DFT results

Calculations on an As vacancy with added O near the Al2O3/As-terminated In0.5Ga0.5As(001) interface (1.1 Å beneath the top (001) surface of In0.5Ga0.5As, As-terminated, in contact with Al2O3, interface 1) with HSE06 (remark: one site in one model; shallow levels aren't counted; includes a wider rearrangement of the stack) yield a lowest-energy charge state with the Fermi level at the In0.5Ga0.5As valence band edge of 1 e and a most stable defect charge when the Fermi energy is at the bottom of the In0.5Ga0.5As conduction band of -1 e.
Calculations on the reaction ZnEt2 → ZnEt* + Et* (dissociative adsorption) on clean InP(110) (A = 1.47 nm² per surface cell) with transition-state theory on HSE06-D3(BJ)//r²SCAN+rVV10 (remark: r2SCAN+rVV10 missed its lab check on barriers) yield a log10 of the rate constant in s⁻¹ from the adsorbed state at 100 °C of 8.5, a log10 of the rate constant in s⁻¹ from the adsorbed state at 200 °C of 9.3, a log10 of the rate constant in s⁻¹ from the adsorbed state at 300 °C of 9.8 and a log10 of the rate constant in s⁻¹ from the adsorbed state at 400 °C of 10.1.
With PBE0-D4//rev-vdW-DF2, we obtain for solid Ta(C2H6NO)(NMe2)4 (C2H6NO has SMILES CN(C)[O-]) (molecular crystal, space group Pca21, 8 formula units per primitive cell) (remark: the same calculation in rev-vdW-DF2 missed its lab check on differences between like compounds) an electronic sublimation energy (no vibrational corrections) of 83.5 kJ mol⁻¹, an estimated sublimation enthalpy ΔH_sub at 298 K (static ΔE_sub − 2RT) of 78.6 kJ mol⁻¹ and a change in D4 dispersion energy on sublimation (static, gas minus crystal) of 91.7 kJ mol⁻¹.
With r²SCAN ΔSCF, we obtain for a Ga atom (with a share of the trapped electrons; neighbours O at 1.92, 1.97 and 2.11 Å; nearest metal Ga at 2.85 Å; 3.16 Å from the defect) at interstitial H (charge -1; as a hydroxyl; nearest metals Ga at 2.5 Å, Ga at 2.5 Å, Ga at 2.7 Å, Ga at 3.2 Å and Ga at 3.2 Å) in amorphous Ga2O3 (remark: not checked against measurements; a learned potential made the glass; metals trap two of the electrons; without the cell's charged background, about 0.2 eV higher per unit of positive charge) a ΔBE(Ga 2p) relative to the Ga mean in the defect-free film of -1.08 eV.
With r²SCAN, we obtain for theta-phase CuAl2, (112)[1-10] symmetric tilt GB, Mo on Cu site (segregation site: most compressed Cu, boundary area per solute atom = 0.83 nm²) (remark: not checked against measurements) a segregation energy relative to a substitutional site in bulk CuAl2 (negative = favorable segregation) of -0.68 eV.
With HSE06, we obtain for a Sc dopant on a Hf site paired with a Ga dopant on a Hf site in hafnium zirconium oxide (HfZrO4) (#7) (polar orthorhombic phase, Hf and Zr in alternate (001) planes, charge -1, spin 1/2, about C1 symmetry, nucleus: O with 1 Sc at 2.05 Å, 1 Zr at 2.11 Å and 1 Hf at 2.17 Å, 2.69 Å from the atom with the most spin) (remark: this charge is never the stable one) a p-projected spin magnetization within the atom's PAW sphere of 0.055 electrons.
With DD-r²SCAN, we obtain for an Al dopant on an Y site in cubic Y2O3 (yttrium site having 6 oxygen neighbours, mean distance 2.28 Å, excess of spin-up over spin-down worth 1 μB at charge +1 and 0 μB at charge 0) a ΔQ in the one-dimensional configuration coordinate diagram (+1/0) of 2.65 amu^½ Å and a maximum ionic displacement between the +1 and 0 charge states of 0.16 Å.
Calculations on CoSi2(111) (Si/Co/Si trilayer termination) + 12.8 Br/nm² (adsorbed on the bare surface) (surface area of 1.10 nm² per cell) with r²SCAN+rVV10 (remark: a rebuilt layer, which a real surface needn't reach) yield a mean Bader charge before the modification, lifted surface Si bonded to 3 Br of the added atoms of 0.41 e and a mean Bader charge after the modification, lifted surface Si bonded to 3 Br of the added atoms of 1.92 e.
Calculations on a 6-atom Zn cluster on Mo(110) (lowest flat-lying form) with r²SCAN+rVV10 yield a shortest Zn-Zn distance in the cluster of 2.62 Å, a shortest interatomic distance to Mo in the surface of 2.55 Å, a total Bader charge of the cluster of -0.70 e, a Hirshfeld net spin population N↑ − N↓ of the cluster of 0.0 μ_B and a cluster/support interaction energy with the isolated cluster kept at its adsorbed geometry (positive for attraction) of 11.66 eV.
Calculations on Cl-covered Si(111) at 5.2 Cl atoms/nm², starting from the clean (2×2) reconstruction with adatoms and rest atoms (surface area of 1.53 nm² per cell) with HSE06//r²SCAN+rVV10 (remark: a rebuilt layer, which a real surface needn't reach; r2SCAN+rVV10 missed its lab check on level shifts) yield a highest occupied state of the slab's upper half relative to the vacuum level of -5.95 eV and an E_CBM − E_vac for the slab's top half of -4.52 eV.
With r²SCAN, we obtain for a H interstitial paired with a B dopant on a C site in 3C-SiC (3C polytype, charge 0, C2v symmetry, local vibrational mode: the 3rd highest of 3, in a phonon gap) (remark: its lab check passed, but had no case like this) a harmonic frequency of 722 cm⁻¹ and a harmonic frequency with the defect's H replaced by D of 702 cm⁻¹.
With HSE06-D3(BJ)//r²SCAN+rVV10, we obtain for the reaction C2H5* + H* → C2H6(g) (recombinative desorption) at two top atoms that face each other across a trough (Al-C2H5 and N-H) on (10-10) surface of AlN, otherwise clean (in-plane supercell area of 1.23 nm²) (remark: its k-points omit Γ, so the gap may be too wide) a calculated energy gap of the reacted thin slab including surface states once any gaseous product has left of 4.17 eV, a vacuum-aligned highest occupied eigenvalue of the slab in the final state without any gas-phase product of -6.33 eV and a lowest unoccupied orbital energy of the slab on the vacuum scale after the step, once any gaseous product has left of -2.16 eV.